HfNb3O6 (space group R-3), 600 K; r2SCAN meta-GGA; intragranular κ_lat along the a axis (grain size 100 nm) 3.4 W/(m·K); b-axis κph within one 100 nm crystallite 3.4 W/(m·K); c-axis κph within one 100 nm crystallite 3.7 W/(m·K)
scheelite-type LuVO4 (space group I41/a), at 600 K; r2SCAN meta-GGA; intragranular κ_lat along the a axis (grain size 100 nm) 2.9 W/(m·K); b-axis κph within one 100 nm crystallite 2.9 W/(m·K); c-axis κph within one 100 nm crystallite 2.5 W/(m·K)
NiGe3P4 (space group I-42m), 600 K; r2SCAN meta-GGA; intragranular κ_lat along the a axis (grain size 100 nm) 11 W/(m·K); b-axis κph within one 100 nm crystallite 11 W/(m·K); c-axis κph within one 100 nm crystallite 9.4 W/(m·K)
BaRhAsO6 (space group P312), at 600 K; r2SCAN meta-GGA; intragranular κ_lat along the a axis (grain size 100 nm) 3.6 W/(m·K); b-axis κph within one 100 nm crystallite 3.6 W/(m·K); c-axis κph within one 100 nm crystallite 1.5 W/(m·K)